Calculations on Hf₀.₅Zr₀.₅O₂ (polar orthorhombic, Pca2_1) with Ca on 3.12% of cation sites and O-site vacancies of which 1.56% of O sites are compensating and 1.56% uncompensated (σ = 0, Zr₁₆Hf₁₅CaO₆₂ SQS (one configuration), monodomain, direction 1 = longest axis, direction 3 = +P defined from the fluorite structure) with DFT-PBEsol (remark: not checked against measurements) yield an elastic constant C11 of 356 GPa, an elastic constant C22 of 377 GPa, an elastic constant C33 of 370 GPa, an elastic constant C23 of 130 GPa, an elastic constant C13 of 116 GPa and an elastic constant C12 of 145 GPa. Calculations on w-ZnS:Ca with Ca at 8.33% of cation sites (fully relaxed, single Zn₄₄Ca₄S₄₈ SQS, single domain) with DFT-r2SCAN (remark: not checked against measurements) yield an elastic constant C11 of 113 GPa, an elastic constant C12 of 58 GPa, an elastic constant C13 of 48 GPa, an elastic constant C33 of 113 GPa and an elastic constant C44 of 26 GPa. With DFT-HSE06, we obtain for Ga/V co-substituted Pca2₁ ZrO₂ (Ga on 3.12% of cation sites, V on 3.12% of cation sites) (σ = 0, Zr₃₀GaVO₆₄ SQS (one configuration), monodomain, direction 1 = longest axis, direction 3 = +P defined from the fluorite structure) (remark: not checked against measurements) an elastic constant C11 of 275 GPa, an elastic constant C22 of 383 GPa, an elastic constant C33 of 385 GPa, an elastic constant C23 of 128 GPa, an elastic constant C13 of 80 GPa and an elastic constant C12 of 108 GPa. With r2SCAN+rVV10, we obtain for polar orthorhombic (Pca21) Hf₀.₂₅Zr₀.₇₅O₂ with Ga on 6.25% of the cation sites and compensating vacancies on 1.56% of the O sites (σ = 0, Zr₂₃Hf₇Ga₂O₆₃ SQS (one configuration), monodomain, direction 1 = longest axis, direction 3 = +P defined from the fluorite structure) (remark: not checked against measurements) an elastic constant C11 of 328 GPa, an elastic constant C22 of 387 GPa, an elastic constant C33 of 393 GPa, an elastic constant C23 of 132 GPa, an elastic constant C13 of 102 GPa and an elastic constant C12 of 131 GPa. Calculations on (Sr, Ti)-codoped w-GaN with Sr on 25% and Ti on 25% of cation sites (fully relaxed, single Ga₂₄Sr₁₂Ti₁₂N₄₈ SQS, single domain) with DFT (LDA) (remark: not checked against measurements) yield an elastic constant C11 of 213 GPa, an elastic constant C12 of 122 GPa, an elastic constant C13 of 102 GPa, an elastic constant C33 of 197 GPa and an elastic constant C44 of 57 GPa. Calculations on polar orthorhombic (space group No. 29) Hf₀.₅Zr₀.₅O₂ co-substituted with Gd (6.25% of cation sites) and Ti (3.12% of cation sites) plus compensating O-site vacancies (1.56% of O sites) (σ = 0, Zr₁₅Hf₁₄Gd₂TiO₆₃ SQS (one configuration), monodomain, direction 1 = longest axis, direction 3 = +P defined from the fluorite structure) with DFT-HSE06 (remark: not checked against measurements) yield an elastic constant C11 of 258 GPa, an elastic constant C22 of 372 GPa, an elastic constant C33 of 376 GPa, an elastic constant C23 of 110 GPa, an elastic constant C13 of 64 GPa and an elastic constant C12 of 93 GPa. Calculations on (Ca, Zr)-codoped w-GaN with Ca on 16.7% and Zr on 16.7% of cation sites ((0001) monodomain film, in-plane biaxial strain -2%, a single quasi-random Ga₃₂Ca₈Zr₈N₄₈ configuration) with DFT (LDA) (remark: not checked against measurements) yield an elastic constant C11 of 250 GPa, an elastic constant C12 of 135 GPa, an elastic constant C13 of 125 GPa, an elastic constant C33 of 260 GPa and an elastic constant C44 of 52 GPa. With DFT-PBEsol, we obtain for polar orthorhombic (Pca21) ZrO₂ with Gd on 12.5% of the cation sites and compensating vacancies on 3.12% of the O sites ((001) film, +2% biaxial strain, Zr₂₈Gd₄O₆₂ SQS cell, single domain, axis 1 = long axis, axis 3 ∥ P (fluorite reference)) (remark: not checked against measurements; a more distorted form of the stress-free polar phase is lower) an elastic constant C11 of 256 GPa, an elastic constant C22 of 315 GPa, an elastic constant C33 of 320 GPa, an elastic constant C23 of 109 GPa, an elastic constant C13 of 88 GPa and an elastic constant C12 of 86 GPa.